First-principles data

cadmium hydroxyfluoride (space group R3m) by r2SCAN+rVV10 → net spin moment 0.00 μB/atom
As32BGaMg15Si15 (space group P1) by r2SCANh → computed energy band gap 1.83 eV
As4GeS8 (space group F-43m) by r2SCAN+rVV10 → formation enthalpy -0.15 eV/atom
CuLiMgS4Sn (space group Pc) by r²SCAN → net spin moment 0.00 μB/atom
B6CdMo6 (space group I-4m2) by r²SCAN → net spin moment 0.00 μB/atom
Ga5Li2NaTi4 (space group P4/nmm) by r2SCAN+rVV10 → formation enthalpy -0.41 eV/atom
In2ScSe6Tl3 (space group I4/mcm) by r2SCAN+rVV10 → volumetric mass density 6.79 g cm⁻³, energy relative to competing phases 57 meV per atom, cohesive energy 3.60 eV/atom
ordered Ga0.5Al0.5N (space group Pmc2_1) by HSE06 → HSE06 Fermi surface complexity factor for electrons 1, HSE06 electron effective mass along the lightest direction 0.26 mₑ, effective mass m* of electrons along the axis of largest mass from the HSE06 hybrid functional 0.28 mₑ, min[E_CB2(k) − E_CB1(k)] for k near the CBM (HSE06) 2.14 eV, assured electron Fermi-surface complexity factor N_v*K* at the HSE06 level 1, assured m*_DOS,e (HSE06) 0.26 mₑ
ScTiC (space group F-43m) by r²SCAN → shear modulus of elasticity 64 GPa, Young modulus 160 GPa
NdOsSi (space group P4/nmm) by r2SCAN+rVV10 → volume 20.5 Å^3/atom
SnTaS4 (space group P3m1) by r²SCAN → shear modulus of elasticity 21 GPa, Young modulus 51 GPa
KNa4Pt7Cu3 (space group C2/m) by r²SCAN → net spin moment 0.00 μB/atom
Be2N2Ti (space group P6_3/mmc) by r2SCANh → net spin moment 0.00 μB/atom
Co24Zn7GaN6 (space group R-3m) by r²SCAN → shear modulus of elasticity 100 GPa, Young modulus 259 GPa
BiKNiO3 (space group P2_1/m) by r²SCAN → volume 16.2 Å^3/atom
Aurivillius-phase strontium bismuth tantalate (011) surface (space group Cmc2_1) by r²SCAN → E_surf 1.09 J m⁻²
Al2Ni5O8 (space group C2/m) by r2SCAN+U → shear modulus of elasticity 112 GPa, Young modulus 284 GPa
In2Mg (102) surface (space group I4/mmm) by r2SCAN+rVV10 → E_surf 0.53 J m⁻²
TiV2MoO10 (space group P4/n) by r2SCAN+rVV10 → net spin moment 0.00 μB/atom
SrPd9Hg2 (space group I4/mmm) by r²SCAN → net spin moment 0.00 μB/atom
NaCaTa2N4 (space group R-3m) by PBEsol → K_0 167 GPa
Bi3O6Y (space group P-1) by r2SCAN+U → net spin moment 0.00 μB/atom
B3C3Sc (space group P6_3/mcm) by HSE06 → computed energy band gap 0.00 eV
Al3Ni4Y2 (space group Cmce) by r²SCAN → K_0 119 GPa
Ag8Al6F32InMo (space group P-1) by r2SCANh (remark: the magnetic order is undecided) → maximum local magnetic moment 1.68 μB, J_s 0.06 T
F5GaHg (10-2) surface (space group C2/c) by r2SCAN+rVV10 → E_surf 0.56 J m⁻²
In19P14Te7 (space group P31m) by r2SCAN+rVV10 → K_0 46 GPa
Li2SrSiO4 (space group P3121) by HSE06 → computed minimum vertical gap between the valence and conduction bands 6.69 eV, volumetric mass density 3.56 g cm⁻³, energy relative to competing phases -23 meV per atom
KMg2BiTe (space group Pnma) by HSE06+D3 → computed energy band gap 1.50 eV
GeTa2Te2Tl (space group P6_3/mmc) by r2SCAN+rVV10 → volumetric mass density 9.85 g cm⁻³, energy relative to competing phases 201 meV per atom, cohesive energy 4.90 eV/atom, density of states at the Fermi level 0.54 per eV per atom
V2W (111) surface (space group Fmmm) by r²SCAN → work function Φ 4.26 eV
Ge2Zr5 (30-1) surface (space group C2/c) by r²SCAN → E_surf 1.80 J m⁻²